At the level of a mean-field microkinetic model on rev-vdW-DF2 (worse than guessing on published processes), thermal ALD of CuAl2 on Al-terminated θ-CuAl2(001) from [Cu(iPr-amd)]2, then AlI3, then H2 (doses: 10 Pa for 2 s then 100 Pa for 10 s then 100 Pa for 10 s, with 5 s purges, iPr-amd: N,N'-diisopropylacetamidinate) (remark: this model missed its lab check; the precursor already loosens a ligand as it lands; the model has no sink for the precursor's carbon, so any that stays limits growth; saturation is unsure, as dense layers rebuild the surface; no growth of CuAl2, with solid AlN favoured; that may be false, as this functional puts deposition too far uphill) shows a net GPC (Al, 100 °C) of -0.0095 atoms/nm² and a net GPC (Cu, 100 °C) of 0.00 atoms/nm².
At the level of a mean-field microkinetic model on optB88-vdW//rev-vdW-DF2 (worse than guessing on published processes), thermal ALD of CuAl on Al/Cu-terminated η2-CuAl(001) (axes b < c < a) from [CuI]3, then Al(CH3)3 (doses: 10 Pa for 2 s then 100 Pa for 10 s, with 5 s purges) (remark: this model missed its lab check; growth may be false or begin too cold, as the functionals may put it too far downhill; growth from the precursor alone may be false; saturation is unsure, as dense layers rebuild the surface; unlimited, CVD-like growth from an endless supply of gas, off the film's composition, with solid C favoured) shows a net GPC (Al, 100 °C) of 0.00 atoms/nm² and a net GPC (Cu, 100 °C) of 0.23 atoms/nm².